DFT results

crystal, symmetry, method, remark, result
LuZn3InO6, No. 160, SevenNet-l3i5+D3(BJ) (machine-learned potential), -, shear modulus (Hill average) 44.08 GPa; Young's modulus (Hill average) 119.4 GPa; elastic constant C11 223.0 GPa; elastic constant C12 147.6 GPa; elastic constant C13 78.41 GPa; elastic constant C33 197.8 GPa
Mg7S5SeTe, No. 160, MACE-MPA-0 (machine-learned potential), -, shear modulus (Hill average) 40.51 GPa; Young's modulus (Hill average) 100.9 GPa; elastic constant C11 117.5 GPa; elastic constant C12 40.47 GPa; elastic constant C13 38.13 GPa; elastic constant C33 127.5 GPa
Cd2Mg3ZnTe6, No. 1, SevenNet-0 (machine-learned potential), -, shear modulus (Hill average) 11.37 GPa; Young's modulus (Hill average) 30.86 GPa; highest zone-centre vibration of the computed cell 247.9 cm⁻¹; energy of mixing from CdZn2Te3 and CdMg2Te3 in the Imm2 structure 0.189 meV/atom; Poisson's ratio (Hill average) 0.357; longitudinal speed of sound in a polycrystal 3.348 km/s
Ga4In2PSb5, No. 156, DFT (PBEsol), -, shear modulus (Hill average) 25.72 GPa; Young's modulus (Hill average) 65.75 GPa; elastic constant C11 84.88 GPa; elastic constant C12 32.54 GPa; elastic constant C13 27.35 GPa; elastic constant C33 100.8 GPa
Be2Zn4Se2TeS3, Cm, PET-OMat-S (machine-learned potential), -, shear modulus (Hill average) 34.01 GPa; Young's modulus (Hill average) 86.61 GPa; highest zone-centre vibration of the computed cell 514.8 cm⁻¹; energy of mixing from BeZn2SeTe2 and BeZn2SeS2 in the P3m1 structure 3.792 meV/atom; Poisson's ratio (Hill average) 0.273; longitudinal speed of sound in a polycrystal 4.967 km/s
ordered Mg0.5Hg0.25Zn0.25Te, No. 121, MACE-MPA-0 (machine-learned potential), -, shear modulus (Hill average) 14.44 GPa; Young's modulus (Hill average) 38.33 GPa; elastic constant C11 48.97 GPa; elastic constant C12 30.60 GPa; elastic constant C13 31.12 GPa; elastic constant C33 48.56 GPa
Ca2SnF8, No. 12, SevenNet-0 (machine-learned potential), -, shear modulus (Hill average) 23.64 GPa; Young's modulus (Hill average) 62.26 GPa; Poisson's ratio (Hill average) 0.317; longitudinal speed of sound in a polycrystal 4.917 km/s; transverse speed of sound in a polycrystal 2.547 km/s; elastic Debye temperature 347.8 K
NiPtAl2, No. 119, MACE-MPA-0 (machine-learned potential), -, shear modulus (Hill average) 30.59 GPa; Young's modulus (Hill average) 86.80 GPa; elastic constant C11 211.3 GPa; elastic constant C12 209.7 GPa; elastic constant C13 124.2 GPa; elastic constant C33 265.9 GPa
Co2NiMgN, P4/mmm, PET-OMat-S (machine-learned potential), -, shear modulus (Hill average) 80.08 GPa; Young's modulus (Hill average) 205.0 GPa; elastic constant C11 286.7 GPa; elastic constant C12 76.78 GPa; elastic constant C13 94.74 GPa; elastic constant C33 293.7 GPa
Sr2CaMg6Sb6, No. 162, PET-OMat-S (machine-learned potential), -, shear modulus (Hill average) 24.71 GPa; Young's modulus (Hill average) 60.75 GPa; highest zone-centre vibration of the computed cell 243.8 cm⁻¹; energy of mixing from CaMg2Sb2 and SrMg2Sb2 in the P-3m1 structure 3.274 meV/atom; Poisson's ratio (Hill average) 0.229; longitudinal speed of sound in a polycrystal 4.192 km/s
K6B2As3P, No. 1, MACE-MPA-0 (machine-learned potential), -, shear modulus (Hill average) 7.93 GPa; Young's modulus (Hill average) 20.83 GPa; highest zone-centre vibration of the computed cell 1035 cm⁻¹; energy of mixing from K3BP2 and K3BAs2 in the C2/c structure -1.553 meV/atom; Poisson's ratio (Hill average) 0.313; longitudinal speed of sound in a polycrystal 3.545 km/s
Cr2MoVN4, No. 156, MACE-MPA-0 (machine-learned potential), -, shear modulus (Hill average) 145.2 GPa; Young's modulus (Hill average) 377.1 GPa; elastic constant C11 483.8 GPa; elastic constant C12 193.6 GPa; elastic constant C13 213.6 GPa; elastic constant C33 618.5 GPa
GaAl4As2Bi3, No. 119, PET-OMAD-S (machine-learned potential), -, shear modulus (Hill average) 24.33 GPa; Young's modulus (Hill average) 62.57 GPa; elastic constant C11 81.27 GPa; elastic constant C12 24.87 GPa; elastic constant C13 39.23 GPa; elastic constant C33 69.46 GPa
Cd7S2Se3Te2, No. 160, PET-OMAD-S (machine-learned potential), -, shear modulus (Hill average) 13.98 GPa; Young's modulus (Hill average) 38.30 GPa; elastic constant C11 72.23 GPa; elastic constant C12 38.95 GPa; elastic constant C13 35.21 GPa; elastic constant C33 79.45 GPa
Hf2TiMnAl3, P6mm, PET-OMat-S (machine-learned potential), -, shear modulus (Hill average) 61.60 GPa; Young's modulus (Hill average) 156.0 GPa; highest zone-centre vibration of the computed cell 473.9 cm⁻¹; energy of mixing from Hf2Ti2Al3 and Hf2Mn2Al3 in the P6/mmm structure -12.74 meV/atom; Poisson's ratio (Hill average) 0.267; longitudinal speed of sound in a polycrystal 5.044 km/s
MgAl2GeN4, No. 121, DFT (PBEsol), -, shear modulus (Hill average) 98.64 GPa; Young's modulus (Hill average) 250.1 GPa; elastic constant C11 262.6 GPa; elastic constant C12 129.5 GPa; elastic constant C13 149.9 GPa
HfTa5C6, No. 164, PET-OMat-S (machine-learned potential), -, shear modulus (Hill average) 183.6 GPa; Young's modulus (Hill average) 457.0 GPa; elastic constant C11 531.2 GPa; elastic constant C12 165.0 GPa; elastic constant C13 198.8 GPa; elastic constant C33 495.8 GPa
Cs2Li4Br5Cl, I-42m, DFT (PBEsol), -, shear modulus (Hill average) 8.72 GPa; Young's modulus (Hill average) 22.77 GPa; highest zone-centre vibration of the computed cell 377.1 cm⁻¹; energy of mixing from CsLi2Br3 and CsLi2Cl3 in the P-4m2 structure -4.270 meV/atom; Poisson's ratio (Hill average) 0.306; longitudinal speed of sound in a polycrystal 2.949 km/s
K2HgSe, No. 225, PET-MAD-S 1.6 (machine-learned potential), -, shear modulus (Hill average) 8.33 GPa; Young's modulus (Hill average) 21.74 GPa; elastic constant C11 27.23 GPa; elastic constant C12 14.34 GPa; elastic constant C44 9.88 GPa; Poisson's ratio (Hill average) 0.306
Cd4BeS5, No. 119, SevenNet-l3i5 (machine-learned potential), -, shear modulus (Hill average) 18.30 GPa; Young's modulus (Hill average) 49.80 GPa; elastic constant C11 84.85 GPa; elastic constant C12 34.61 GPa; elastic constant C13 53.28 GPa; elastic constant C33 89.71 GPa
CrMo2Pd6Zn3, No. 65, SevenNet-l3i5 (machine-learned potential), not the ground state; doubtful: it relaxed to a cell whose proportions differ from the given one's by over 8%, shear modulus (Hill average) 45.01 GPa; Young's modulus (Hill average) 123.1 GPa; Poisson's ratio (Hill average) 0.368; longitudinal speed of sound in a polycrystal 4.640 km/s; transverse speed of sound in a polycrystal 2.120 km/s; elastic Debye temperature 289.1 K
Sc3CuO6, No. 2, DFT (PBEsol), -, shear modulus (Hill average) 81.36 GPa; Young's modulus (Hill average) 212.4 GPa; Poisson's ratio (Hill average) 0.305; longitudinal speed of sound in a polycrystal 7.955 km/s; transverse speed of sound in a polycrystal 4.213 km/s
ordered K2NaAs0.5Sb0.5, No. 187, GAM, -, shear modulus (Hill average) 7.57 GPa; Young's modulus (Hill average) 19.03 GPa; elastic constant C11 24.74 GPa; elastic constant C12 9.54 GPa; elastic constant C13 6.78 GPa; elastic constant C33 22.38 GPa
ordered TaSi0.5Ge0.5, No. 65, PET-OMat-S (machine-learned potential), -, shear modulus (Hill average) 72.56 GPa; Young's modulus (Hill average) 189.1 GPa; Poisson's ratio (Hill average) 0.303; longitudinal speed of sound in a polycrystal 4.695 km/s; transverse speed of sound in a polycrystal 2.495 km/s; elastic Debye temperature 326.2 K